First-principles data

Compound & Space group & System & Method & Remark & Result \\
\hline
alpha-quartz SiO2 & #154 & substitutional yttrium impurity at the silicon site, charge +1, spin 1, about C1 symmetry, nucleus: O with 2 Si at 1.61 Å, 2.6 Å from the atom with the most spin & r2SCAN on HSE06 geometries & a lower, rearranged state exists & C_Q(¹⁷O) -5.11 MHz; site spin magnetisation (Voronoi-cell integration) 0.027 electrons \\
amorphous InGaZnO4 & - & O atom (bonded to 1 In, 1 Ga and 2 Zn; 3.01 Å from the defect) at an O vacancy holding one H (charge +1; as H on metal; the missing O was bonded to 1 In, 1 Ga and 1 Zn; nearest metals In at 1.9 Å, Ga at 2.3 Å, Zn at 2.4 Å, In at 2.8 Å and In at 3.4 Å) & LAK on r2SCAN geometries & such values missed their lab check; a learned potential made the glass & ¹⁷O quadrupolar coupling constant C_Q -1.34 MHz \\
fluorinated monoclinic HfO2(001), with 7.6 bridging F per nm² & - & recoil ejection of F from the surface, outermost surface F, 2-fold coordinated to Hf, kicked straight out along the normal, lateral cell area 1.06 nm², 0 K & r2SCAN molecular dynamics & not checked against measurements; the fragment may still share charge with the slab where its flight was stopped & recoil energy threshold 8.29 eV; threshold recoil energy divided by the unrelaxed removal energy 1.13 \\
CF3CO adsorbed on the Ru(0001) surface & - & - & optB88-vdW//rev-vdW-DF2 & the same calculation in rev-vdW-DF2 missed its lab check & E_f (vs. H2O(g), CH4(g), HF(g), H2(g)) 3.35 eV \\